At the HSE06 on r²SCAN geometries level, an O atom (bonded to 3 Ga; 3.83 Å from the defect) at an O vacancy holding one H (charge +1; as H on metal; the missing O was bonded to 3 Ga; nearest metals Ga at 2.0 Å, Ga at 2.0 Å, Ga at 2.2 Å, Ga at 3.1 Å and Ga at 3.3 Å) in amorphous form of Ga2O3 (remark: such values missed their lab check; a learned potential made the glass) shows a quadrupole coupling C_Q of ¹⁷O of 6.07 MHz. According to transition-state theory with Eckart tunneling on ωB97M-V//ωB97X-D3(BJ), the gas-phase formation of Nb(NH2)2Cl3 and HCl from Nb(NH2)Cl4 and NH3 by protonolysis (remark: this method missed its lab check on rates; a lower saddle may exist) has a log10 of the rate constant in cm³ molecule⁻¹ s⁻¹ (100 °C, high-pressure limit) of -20.3, a log10 of the rate constant in cm³ molecule⁻¹ s⁻¹ (200 °C, high-pressure limit) of -18.8, a log10 of the rate constant in cm³ molecule⁻¹ s⁻¹ (300 °C, high-pressure limit) of -17.8 and a log10 of the rate constant in cm³ molecule⁻¹ s⁻¹ (400 °C, high-pressure limit) of -17.1. According to optB88-vdW//rev-vdW-DF2, atomic H adsorbed on Si-terminated IrSi(011) (axes b < a < c) precovered with 8.9 CH3 per nm² (1.57 nm² cell) (remark: the same calculation in rev-vdW-DF2 missed its lab check on clean surfaces; the layer has a lower arrangement that the search missed) has a formation energy (against H2(g)) of -0.55 eV and a change in adsorption energy from the clean surface (positive if weaker) of -0.26 eV. At the r²SCAN+rVV10 level, a surface Ni atom (bonded to 4 Si, and to C and Zn of the adsorbate; 0.3 Å above the adsorbate-free surface's top heavy atom) beside intact adsorbed ZnEt2 on bare NiSi(010), in the setting Pnma, whose b is the shortest axis (coverage 0.44 per nm²) (remark: the thin slab distorts; the surface is metastable, as it has a lower form; at best metastable, as a reacted form is lower) shows a shortest bond length Ni-Si of 2.27 Å, a longest bond length Ni-Si of 2.40 Å, a bond length Ni-C (to the adsorbate) of 2.17 Å and a bond length Ni-Zn (to the adsorbate) of 2.40 Å.